When AuCu3-type ScPd$_{3}$ is calculated with r²SCAN, the N(E$_{F}$) is 0.59 per eV per atom.
When Pd$_{2}$Ag$_{3}$Au [P-3m1] is calculated with r²SCAN, the N(E$_{F}$) is 0.38 per eV per atom.
When LaCoRuGe2 [I-4m2] is calculated with r²SCAN, the N(E$_{F}$) is 0.57 per eV per atom.
When BiGe2Te4 [Cmcm] is calculated with r²SCAN+rVV10, the N(E$_{F}$) is 0.56 per eV per atom.
When FeCuAl$_{2}$ [Fm-3m] is calculated with r²SCAN, the N(E$_{F}$) is 0.32 per eV per atom.
When Y$_{4}$CoGa$_{3}$ [Pmm2] is calculated with r²SCAN, the N(E$_{F}$) is 0.64 per eV per atom.
We ran r²SCAN on ZnIn5 [C2/m] and found that its N(E$_{F}$) is 0.42 per eV per atom.
We ran r²SCAN+rVV10 on Y$_{6}$GaTe$_{3}$S$_{2}$ [C2/m] and found that its N(E$_{F}$) is 0.39 per eV per atom.
We ran r²SCAN on Y$_{2}$InB$_{2}$ [Cmmm] and found that its N(E$_{F}$) is 0.52 per eV per atom.
When LiSr$_{2}$PtN$_{2}$ [Pmmm] is calculated with r²SCAN, the N(E$_{F}$) is 0.15 per eV per atom.
We ran r²SCAN on Ba$_{3}$Pd$_{6}$In$_{5}$ [Immm] and found that its N(E$_{F}$) is 0.48 per eV per atom.
When V$_{7}$Si [I4/mmm] is calculated with r²SCAN, the N(E$_{F}$) is 1.35 per eV per atom.
We ran r²SCAN on LaIr2B2N [I4/mmm] and found that its N(E$_{F}$) is 0.16 per eV per atom.
When TbSnGe [Cmcm] is calculated with r²SCAN, the N(E$_{F}$) is 0.40 per eV per atom.
We ran r²SCAN on NaZn$_{4}$Sb$_{3}$ [P6$_{3}$/mmc] and found that its N(E$_{F}$) is 0.041 per eV per atom.
We ran r²SCAN on Sr$_{2}$Au$_{3}$Zn$_{6}$ [P-62m] and found that its N(E$_{F}$) is 0.39 per eV per atom.
When Ca$_{2}$NiAuN [P4/mmm] is calculated with r²SCAN, the N(E$_{F}$) is 0.39 per eV per atom.
We ran r²SCAN on NiPd$_{2}$As$_{2}$ [Ibam] and found that its N(E$_{F}$) is 0.39 per eV per atom.
When KTlTe$_{5}$ [Cm] is calculated with r²SCAN+rVV10, the N(E$_{F}$) is 0.016 per eV per atom.
We ran r²SCAN on Zr$_{4}$CoZn [P4/mcc] and found that its N(E$_{F}$) is 1.31 per eV per atom.
We ran r²SCAN on MnSc$_{3}$S$_{6}$ [R3] and found that its N(E$_{F}$) is 0.41 per eV per atom.
We ran r²SCAN on MoFe$_{5}$ [F-43m] and found that its N(E$_{F}$) is 1.08 per eV per atom.
We ran r²SCAN on CaTiIr$_{2}$Al [I-4m2] and found that its N(E$_{F}$) is 0.53 per eV per atom.
When TaCuAu [P-6m2] is calculated with r²SCAN, the N(E$_{F}$) is 0.30 per eV per atom.